Calculated properties

CoFe2CrO6 (cobalt iron chromium oxide) [#146] | r²SCAN+U | computed Eg (direct) 2.00 eV
BaYCuSe3 (barium yttrium copper selenide) [#63] | DFT-HSE06 | computed Eg (direct) 2.10 eV